DFT results

DFT-HSE06 run on GaAl2Sb3 (P3m1), under 2 GPa pressure finished: computed lowest direct bandgap = 1.358 eV
DFT-HSE06 run on Cs2SrCdBi2 (P-4m2) finished: me* = 0.10 m₀
WC run on Ta2RuAl (Immm), constrained to the Mo2RuAl lattice finished: computed bandgap energy = 0.00 eV
DFT-r2SCAN run on ordered Hg0.5Zn0.5S (Pna21), +1% (001) biaxial strain finished: computed lowest direct bandgap = 1.076 eV